Computed values

formula & space group & system & method & result \\
\hline
monoclinic Y$_2$HfGeO$_7$ & Cm, #8 & +0.8% uniaxial strain along [010] & DFT (PBE) & strain energy 0.189 meV atom⁻¹; uniaxial normal stress (compression negative) 0.507 GPa \\
ScInGaAlO6 & R3 & +3% biaxial strain in the (0001) plane, other dimensions held & PET-OMAD-S (machine-learned potential) & strain energy 27.42 meV atom⁻¹; ⟨σ$_∥$⟩ (tension positive) 13.16 GPa \\
monoclinic GeSi$_2$O$_6$ & C2, #5 & +2% biaxial strain in the (001) plane & DFT (PBE) & strain energy 2.088 meV atom⁻¹; ⟨σ$_∥$⟩ (tension positive) 1.463 GPa \\
tetragonal MgZnO$_2$ & P$\bar{4}$m2, #115 & +3.6% shear strain between [100] and [001] & PET-OMAD-S (machine-learned potential) & strain energy 3.126 meV atom⁻¹; τ$_{shear}$ 2.331 GPa \\